First-principles data

monoclinic GeO5S in C2/c, no. 15 by r²SCAN+D4 => mass per unit volume 3.99 g/cm³
tetragonal WOCl4 in P4, no. 75 by r²SCAN+D4 with independent particles and HSE06's gap => polarization-dependent absorption edge shift 0.93 eV
RbTlO(CO3) in P-6 by DFT-r2SCAN => theoretical lowest direct bandgap 1.61 eV
orthorhombic WO2Br in Imm2, no. 44 by DFT-r2SCAN => mean atomic volume 19.3 Å3/atom
TiCu4In in F-43m by DFT-PBE => magnetization M 0.13 μB/atom
rhombohedral sodium scandium selenide NaSc4Se5 in R-3m, no. 166 by r²SCAN+rVV10 => mean atomic volume 21.1 Å3/atom
cubic BiK3 in Fm-3m, no. 225 by r²SCAN+rVV10 => theoretical energy band gap 0.79 eV
tetragonal scandium titanium nitride ScTiN2 in I4_1/amd, no. 141 by DFT-HSE06 => formation energy from the elements -1.91 eV/atom
Li2ZnIn in F-43m by r²SCAN+rVV10 => formation energy from the elements -0.31 eV/atom
tetragonal SrSiP2 in I-42d, no. 122 by DFT-r2SCAN => optical dielectric constant calculated with r2SCAN 8.60
tetragonal lithium mercury chloride Li2HgCl4 in I-42m, no. 121 by r²SCAN+rVV10 => total (electronic + ionic) dielectric constant 6.3
ScCr3Se4S2 in C2/m by r²SCAN+rVV10 => mean atomic volume 20.0 Å3/atom